1. Ga4C3 (space group R-3m), neutral vacant C site (6-fold site), Ga-rich case, periodic cell with 28 atoms: PET-MAD-S 1.6 (machine-learned potential) formation energy 1.09 eV
2. CrMnO4 (space group Cmmm), neutral vacant Mn site, 24-atom supercell, referenced to the pure elements: GGA-PBEsol formation energy 6.33 eV
3. Ga2AlNP2 (space group Imm2), (100) face, t_film = 5.4 Å: GGA-PBEsol (remark: doubtful: the gap is so narrow that the bands may be crossed or inverted) calculated band gap 0.12 eV
4. CaBaHfZrO6 (space group Pm): GGA-PBEsol formation energy -3.41 eV/atom
5. In2Sc3AlN6 (space group Cm): SevenNet-l3i5 (machine-learned potential) bulk modulus 122 GPa
6. ZrTiN2 (space group P4/mmm), (110) face, t_film = 8.8 Å: GGA-PBEsol surface energy 1.48 J/m2
7. KAlF4 (space group I-4m2), (100) face, t_film = 18.3 Å: GGA-PBEsol ionization energy 8.85 eV
8. MgZrN2 (space group R-3m), (10-10) face, t_film = 3.7 Å: GGA-PBE ionization energy 3.76 eV
9. HfSeTe (space group P3m1): rSCAN density of states within about 0.2 eV of the Fermi level 0.144 states/eV per atom
10. KAgIn2Se4 (space group I-4): GGA-PBE shear modulus (Hill average) 5.35 GPa, Young's modulus (Hill average) 15.12 GPa, highest zone-centre vibration of the computed cell 200.3 cm⁻¹, Poisson's ratio (Hill average) 0.412, longitudinal speed of sound in a polycrystal 2.835 km/s, transverse speed of sound in a polycrystal 1.095 km/s
11. NaMoO2 (space group R-3m), (11-20) surface, 4.2 Å film: r²SCAN work function 2.25 eV
12. delta-TiH2 (space group Fm-3m), (111) surface, 7.7 Å film: GGA-PBEsol density of states within about 0.2 eV of the Fermi level 0.769 states/eV per atom
13. Sn2SeS3 (space group P1): r²SCAN volume 29.8 Å³/atom
14. InF3 (space group R-3c), Cd-for-In substitution, on 1 of 8 sublattice sites: SevenNet-0 (machine-learned potential) substitution energy 3.50 eV
15. alpha-Cr, (111) face, t_film = 9.9 Å: RPBE (remark: doubtful) work function 3.94 eV; vs observed: Cr (Im-3m): work function = 4.6 eV (average value)
16. Mg4Zn3O7 (space group C2/m), Cl-for-O substitution (site 4 of 4), on 1 of 21 sublattice sites: PBE+D3 (remark: doubtful: it includes the strain energy of another functional's geometry) substitution energy 4.80 eV